Calculated properties

According to HSE06 on r2SCAN geometries, substitutional O on the C site at the Si-core 90° Shockley partial in cubic carborundum (SiC) (F4̄3m) (Burgers vector 1/6⟨112⟩, line along ⟨110⟩, glide plane (111), core structure: glide set, with the double-period reconstruction, one defect per 12.3 Å of line) (remark: not checked against measurements) has a most stable charge state (at the core, Fermi level at mid-gap) of 2 e, a most stable charge state (in the bulk, Fermi level at mid-gap) of 2 e, a transition level above the bulk valence band (+2/+1, at the core) of 1.58 eV, a transition level above the bulk valence band (+1/0, at the core) of 1.59 eV, a transition level above the bulk valence band (+2/+1, in the bulk) of 1.88 eV and a transition level above the bulk valence band (+1/0, in the bulk) of 2.18 eV.
At the HSE06 on r2SCAN geometries level, Mg interstitial in a-ZrO₂ (εF = Eg/2, referenced to the VBM) (remark: not checked against measurements; a learned potential made the glass) shows a most stable charge state of 2 e.
According to HSE06 on r2SCAN geometries, phosphorus on the nitrogen sublattice at a threading edge dislocation with b = 1/3⟨11-20⟩ in hexagonal aluminium nitride (AlN) (P6₃mc) (Burgers vector 1/3⟨11-20⟩, line along [0001], glide plane (1-100), core structure: 4 ring, one defect per 10.0 Å of line) (remark: not checked against measurements) has a most stable charge state (at the core, Fermi level at mid-gap) of 0.00 e, a most stable charge state (in the bulk, Fermi level at mid-gap) of 0.00 e, a transition level above the bulk valence band (+2/0, at the core) of 1.74 eV, a transition level above the bulk valence band (+2/+1, in the bulk) of 0.08 eV and a transition level above the bulk valence band (+1/0, in the bulk) of 0.91 eV.
According to PBEsol on r2SCAN geometries, an extra Ni atom in amorphous GeS2 (Fermi level at mid-gap) (remark: not checked against measurements; a learned potential made the glass; the guest binds to a flaw of the glass in some cells) has a most stable charge state of 0.00 e.
According to r2SCAN meta-GGA, Co interstitial in a-ZnSnO₃ (εF = Eg/2, referenced to the VBM) (remark: not checked against measurements; a learned potential made the glass; charge or spin leaves the guest in some cells) has a most stable charge state of 2 e.
At the HSE06 on r2SCAN geometries level, Au interstitial in a-HfSiO₄ (εF = Eg/2, referenced to the VBM) (remark: not checked against measurements; a learned potential made the glass) shows a most stable charge state of 1 e.
At the r2SCAN+rVV10 on r2SCAN geometries level, Rh interstitial in a-SnO₂ (εF = Eg/2, referenced to the VBM) (remark: not checked against measurements; a learned potential made the glass; charge or spin leaves the guest in some cells) shows a most stable charge state of 3 e.
At the DD-PBE0 on r2SCAN geometries level, Co interstitial in a-ZrO₂ (εF = Eg/2, referenced to the VBM) (remark: not checked against measurements; a learned potential made the glass) shows a most stable charge state of 2 e.
According to PBEsol on r2SCAN geometries, Mo interstitial in a-Al₂SiO₅ (εF = Eg/2, referenced to the VBM) (remark: not checked against measurements; a learned potential made the glass; a higher charge may be more stable) has a most stable charge state of 2 e.
At the r2SCAN meta-GGA level, an isolated Ge atom dissolved in a-SiO₂ (OH:Si = 1:6) (εF = Eg/2, referenced to the VBM) (remark: not checked against measurements; the glass is a bond-switching model; no lower charge was tried) shows a most stable charge state of 0.00 e.
At the HSE06 on r2SCAN geometries level, Na_Zn at a c-type screw threading dislocation in hexagonal zinc monoxide (ZnO) (P6₃mc) (pure screw, b = [0001] along its own line, minimum-energy core found, single defect in a cell 10.4 Å long along the line) (remark: not checked against measurements) shows a most stable charge state (at the core, Fermi level at mid-gap) of -1 e, a most stable charge state (in the bulk, Fermi level at mid-gap) of -1 e and a transition level above the bulk valence band (+1/-1, at the core) of 1.13 eV.